DFT results

amorphous Si3N4 with 4.3 NH2 and 4.3 NH per nm², HfCl4 adsorbed on a full inhibitor layer of 2,2,6,6-tetramethyl-3,5-heptanedione (enol) (bound by Hthd + NH2* → C11H19O2* + NH3; 1.7 per nm²), 1.16 nm² cell, gas at 10 Pa; transition-state theory on rev-vdW-DF2//r²SCAN+rVV10 (remark: not checked against measurements; one patch of a glass that a learned potential made; the slab has a lower form; with estimated vibrations); log10 of the equilibrium fractional coverage by the intact molecule, ignoring reactions (250 °C): -9.9
amorphous TiO2 surface bearing 4.1 OH groups per nm², HfCl4 adsorbed on a full inhibitor layer of butanethiol (bound by BuSH + OH* → C4H9S* + H2O; 2.7 per nm²), less one molecule per cell,, surface cell area 1.46 nm², p = 10 Pa; transition-state theory on HSE06-D3(BJ)//r²SCAN+rVV10 (remark: not checked against measurements; one patch of a glass that a learned potential made; with estimated vibrations); log10 of the equilibrium fractional coverage by the intact molecule, ignoring reactions (250 °C): 0.0
clean Cu(111), bis(ethylcyclopentadienyl)ruthenium adsorbed on a full inhibitor layer of methanesulfonic acid (bound by MeSO3H → CH3SO3* + ½ H2; 5.4 per nm²), surface cell area 1.48 nm², p = 10 Pa; transition-state theory on rev-vdW-DF2//r²SCAN+rVV10 (remark: not checked against measurements; the reference layer relaxed to a lower form; with estimated vibrations); log10 of the equilibrium fractional coverage by the intact molecule, ignoring reactions (250 °C): -9.6
clean Ru(0001), tricarbonyl(trimethylenemethane)ruthenium adsorbed on a full inhibitor layer of ethanol (bound by EtOH → C2H5O* + ½ H2; 5.7 per nm²), surface cell area 1.57 nm², p = 10 Pa; transition-state theory on optB88-vdW//r²SCAN+rVV10 (remark: not checked against measurements; it binds more strongly between the inhibitors; rates may be too high at low temperature; with estimated vibrations); log10 of the equilibrium fractional coverage by the intact molecule, ignoring reactions (250 °C): -9.0
amorphous SiO2 surface bearing 4.1 OH groups per nm², (cyclopentadienyl)tris(dimethylamido)hafnium adsorbed on a full inhibitor layer of trimethoxy(propyl)silane (bound by Si(nPr)(OMe)3 + H* → SiC5H13O2* + CH4O; 2.8 per nm²), surface cell area 1.45 nm², p = 10 Pa; transition-state theory on ωB97M-V//r²SCAN+rVV10 (remark: not checked against measurements; one patch of a glass that a learned potential made; the slab has a lower form; with estimated vibrations); log10 of the equilibrium fractional coverage by the intact molecule, ignoring reactions (250 °C): -8.4
clean W(110), dichlorobis(cyclopentadienyl)hafnium adsorbed on a full inhibitor layer of acetic acid (bound by AcOH → C2H3O2* + ½ H2; 7.4 per nm²), surface cell area 1.48 nm², p = 10 Pa; transition-state theory on r²SCAN+rVV10 (remark: not checked against measurements; with estimated vibrations); log10 of the equilibrium fractional coverage by the intact molecule, ignoring reactions (250 °C): -9.4
H/Si(100)-(2×1) at one H per dimer atom, methylsilane adsorbed, surface cell area 1.18 nm², p = 10 Pa; transition-state theory on rev-vdW-DF2//r²SCAN+rVV10 (remark: not checked against measurements); log10 of the equilibrium fractional coverage by the intact molecule, ignoring reactions (250 °C): -9.1
amorphous HfO2 with 6.7 OH per nm², trimethylamine adsorbed, 1.19 nm² cell, gas at 10 Pa; transition-state theory on ωB97M-V//r²SCAN+rVV10 (remark: not checked against measurements; one patch of a glass that a learned potential made); log10 of the equilibrium fractional coverage by the intact molecule, ignoring reactions (250 °C): -1.5
amorphous Al2O3 surface bearing 7.2 OH groups per nm², MoO2Cl2 adsorbed on a full inhibitor layer of hexafluoroacetylacetone (enol) (bound by Hhfac + OH* → C5HO2F6* + H2O; 2.7 per nm²), surface cell area 1.11 nm², p = 10 Pa; transition-state theory on r²SCAN+rVV10 (remark: not checked against measurements; one patch of a glass that a learned potential made; the slab has a lower form; with estimated vibrations); log10 of the equilibrium fractional coverage by the intact molecule, ignoring reactions (400 °C): -9.7
hydroxylated monoclinic ZrO2(-111), with 4.5 bridging OH per nm², MoO2Cl2 adsorbed on a full inhibitor layer of butanethiol (bound by BuSH + OH* → C4H9S* + H2O; 3.0 per nm²), 1.33 nm² cell, gas at 10 Pa; transition-state theory on ωB97M-V//r²SCAN+rVV10 (remark: not checked against measurements; with estimated vibrations); log10 of the equilibrium fractional coverage by the intact molecule, ignoring reactions (400 °C): 0.0
clean Co(0001), MoCl5 adsorbed on a full inhibitor layer of bis(dimethylamino)dimethylsilane (bound by SiMe2(NMe2)2 → SiC6H17N2* + ½ H2; 0.7 per nm²), surface cell area 1.47 nm², p = 10 Pa; transition-state theory on r²SCAN+rVV10 (remark: not checked against measurements; the inhibitors move aside, over an unknown barrier; with estimated vibrations); log10 of the equilibrium fractional coverage by the intact molecule, ignoring reactions (400 °C): 0.0
bare Mo(110), tetrakis(dimethylamido)molybdenum adsorbed on a full inhibitor layer of bis(dimethylamino)dimethylsilane (bound by SiMe2(NMe2)2 → SiC6H17N2* + ½ H2; 2.0 per nm²), less one molecule per cell,, 1.54 nm² cell, gas at 10 Pa; transition-state theory on optB88-vdW//r²SCAN+rVV10 (remark: not checked against measurements; the inhibitors move aside, over an unknown barrier; with estimated vibrations); log10 of the equilibrium fractional coverage by the intact molecule, ignoring reactions (250 °C): -2.2